Computed values

YAlSi [P4/nmm] by HSE06 hybrid DFT → density of states within about 0.2 eV of the Fermi energy 0.413 states/eV per atom
hexagonal LaPdSi [P-6m2, hexagonal], uniaxial strain ε = +2.4% along [1-100] by DFT (PBEsol) → density of states within about 0.2 eV of the Fermi energy 0.838 states/eV per atom, ⟨v$_{F}$⟩ 3.438 10⁵ m/s, strain energy 2.889 meV/atom, uniaxial stress σ (positive in tension) 1.554 GPa
tetragonal NbPdGa [I4mm, tetragonal] by DFT (PBEsol) → density of states within about 0.2 eV of the Fermi energy 0.390 states/eV per atom, ⟨v$_{F}$⟩ 5.029 10⁵ m/s, Voigt–Reuss–Hill shear modulus 76.90 GPa, Hill-averaged Young's modulus 202.9 GPa, elastic modulus C$_{11}$ 278.9 GPa, elastic modulus C$_{12}$ 124.5 GPa
tetragonal BaZrAg [P4/nmm, tetragonal] by BLYP (remark: doubtful: it relaxed to a cell whose proportions differ from the given one's by over 8%) → density of states within about 0.2 eV of the Fermi energy 1.516 states/eV per atom
trigonal GeSiC [P3m1, trigonal], under an applied pressure of 1.5 GPa by r2SCAN-L → density of states within about 0.2 eV of the Fermi energy 0.184 states/eV per atom
tetragonal RhPd [P4/mmm, tetragonal] by r2SCAN+rVV10 → density of states within about 0.2 eV of the Fermi energy 1.622 states/eV per atom, ⟨v$_{F}$⟩ 3.653 10⁵ m/s
α-Ti [P63/mmc] by BEEF-vdW → density of states within about 0.2 eV of the Fermi energy 1.169 states/eV per atom, ⟨v$_{F}$⟩ 2.497 10⁵ m/s
FeCuN [P4/nmm], at 4 GPa by TPSS → density of states within about 0.2 eV of the Fermi energy 0.930 states/eV per atom, spin polarization P close to the Fermi level -41.57 %, maximum site-projected spin moment 2.467 μ_B
rhombohedral HfTiCN [R3m, rhombohedral], under an applied pressure of 7.5 GPa by r2SCAN+SOC → density of states within about 0.2 eV of the Fermi energy 0.282 states/eV per atom
orthorhombic SrSnAs [Cmcm, orthorhombic] by DFT (PBEsol) (remark: doubtful) → density of states within about 0.2 eV of the Fermi energy 0.390 states/eV per atom
hexagonal V$_{4}$AgCuC$_{2}$ [P-6m2, hexagonal] by r2SCAN meta-GGA → density of states within about 0.2 eV of the Fermi energy 0.707 states/eV per atom
trigonal TiIrAl$_{3}$ [P3m1, trigonal] by r2SCAN-L → density of states within about 0.2 eV of the Fermi energy 0.587 states/eV per atom
tetragonal HfSc$_{3}$In$_{4}$ [I4/mmm, tetragonal] by r2SCAN meta-GGA → density of states within about 0.2 eV of the Fermi energy 0.857 states/eV per atom
MnFePtAl [F-43m] by WC → density of states within about 0.2 eV of the Fermi energy 0.647 states/eV per atom, ⟨v$_{F}$⟩ 1.476 10⁵ m/s, spin polarization P close to the Fermi level 80.53 %, maximum site-projected spin moment 2.934 μ_B
Cr2Ir [Cmcm], +2.25% shear strain between [100] and [010] by r2SCAN+rVV10+SOC → density of states within about 0.2 eV of the Fermi energy 1.033 states/eV per atom, strain energy 2.946 meV/atom, tangential stress 3.370 GPa
Sc2GeSe [R-3m] by OFR2 → density of states within about 0.2 eV of the Fermi energy 0.183 states/eV per atom, ⟨v$_{F}$⟩ 5.436 10⁵ m/s
Sn3Se4Te2 [P3m1], at 2 GPa by rVV10 (remark: doubtful: it relaxed to a cell whose proportions differ from the given one's by over 8%) → density of states within about 0.2 eV of the Fermi energy 0.483 states/eV per atom
CuNb2Sb3 [P-4m2], -0.75% uniaxial strain along [001] by DFT (PBEsol) → density of states within about 0.2 eV of the Fermi energy 0.559 states/eV per atom, strain energy 0.604 meV/atom, uniaxial stress σ (positive in tension) -1.450 GPa
Ca3Ag2Si [P4/mmm] by AM05 → density of states within about 0.2 eV of the Fermi energy 0.489 states/eV per atom
Ir2PdAl3 [P4/mmm], on the lattice of Ir2PdGa3 by vdW-DF3-opt2 → density of states within about 0.2 eV of the Fermi energy 0.190 states/eV per atom
tetragonal TiPtRhZn [I-4m2, tetragonal] by r2SCAN meta-GGA → density of states within about 0.2 eV of the Fermi energy 0.329 states/eV per atom, ⟨v$_{F}$⟩ 6.130 10⁵ m/s, free-carrier plasma energy averaged over all directions 4.905 eV, Drude plasma energy ħω_p along the c axis 7.695 eV, orientationally averaged ρλ figure of merit 13.40 10⁻¹⁶ Ω m², (ρλ)_c 5.547 10⁻¹⁶ Ω m²
tetragonal MgFeO$_{2}$ [I4$_{1}$/amd, tetragonal] by r2SCAN+SOC → density of states within about 0.2 eV of the Fermi energy 0.350 states/eV per atom, maximum site-projected spin moment 3.653 μ_B, maximum absolute local orbital moment 0.059 μ_B
tetragonal MoB [I4$_{1}$/amd, tetragonal], (100) biaxial strain, ε = +0.8% by r2SCAN meta-GGA → density of states within about 0.2 eV of the Fermi energy 0.325 states/eV per atom, strain energy 2.619 meV/atom, mean in-plane stress σ$_{∥}$ (positive = tensile) 5.042 GPa
hexagonal Cu$_{6}$MgAl [P-6m2, hexagonal], same cell size and shape as Cu$_{6}$ZnAl by DFT (PBEsol) → density of states within about 0.2 eV of the Fermi energy 0.317 states/eV per atom
tetragonal AuPd$_{2}$Sn [I-4m2, tetragonal], same cell size and shape as AuAg$_{2}$Sn by HISS+SOC → density of states within about 0.2 eV of the Fermi energy 0.358 states/eV per atom, ⟨v$_{F}$⟩ 10.49 10⁵ m/s
hexagonal Mn$_{2}$Ge [P6$_{3}$/mmc, hexagonal], (0001)-plane biaxial strain: +1%, cell clamped out of plane by rev-vdW-DF2 → density of states within about 0.2 eV of the Fermi energy 0.956 states/eV per atom, spin polarization P close to the Fermi level -17.44 %, maximum site-projected spin moment 2.329 μ_B, strain energy 2.925 meV/atom, mean in-plane stress σ$_{∥}$ (positive = tensile) 4.056 GPa
tetragonal Y$_{3}$Co$_{2}$Ga [P4/mmm, tetragonal] by r2SCAN meta-GGA → density of states within about 0.2 eV of the Fermi energy 0.492 states/eV per atom, spin polarization P close to the Fermi level -2.38 %, maximum site-projected spin moment 1.480 μ_B
cubic LaYCu$_{4}$ [F-43m, cubic] by DFT (PBEsol) → density of states within about 0.2 eV of the Fermi energy 1.036 states/eV per atom, Voigt–Reuss–Hill shear modulus 25.99 GPa, Hill-averaged Young's modulus 71.06 GPa, elastic modulus C$_{11}$ 132.2 GPa, elastic modulus C$_{12}$ 67.33 GPa, elastic modulus C$_{44}$ 22.41 GPa
tetragonal Mg$_{3}$PdZn$_{2}$ [P4/mmm, tetragonal] by WC → density of states within about 0.2 eV of the Fermi energy 0.284 states/eV per atom, free-carrier plasma energy averaged over all directions 7.111 eV, intraband plasma energy for polarisation parallel to the basal plane 7.328 eV, Drude plasma energy ħω_p along the c axis 6.656 eV, orientationally averaged ρλ figure of merit 10.96 10⁻¹⁶ Ω m², resistivity–mean free path product in the basal plane 10.57 10⁻¹⁶ Ω m²
orthorhombic Sc$_{3}$As$_{2}$S [Immm, orthorhombic], (100) biaxial strain, ε = -3% by r2SCAN meta-GGA (remark: doubtful: the average over energy may be far from the value at the Fermi level itself, and can even change the other way) → density of states within about 0.2 eV of the Fermi energy 0.284 states/eV per atom
tetragonal Y$_{2}$LuFeO [P4/mmm, tetragonal], under an applied pressure of 15 GPa by r2SCAN meta-GGA → density of states within about 0.2 eV of the Fermi energy 0.893 states/eV per atom, spin polarization P close to the Fermi level -7.63 %, maximum site-projected spin moment 2.852 μ_B
hexagonal Li$_{7}$Sb [P-6m2, hexagonal], same cell size and shape as Mg$_{7}$Sb by HSE06 hybrid DFT → density of states within about 0.2 eV of the Fermi energy 0.216 states/eV per atom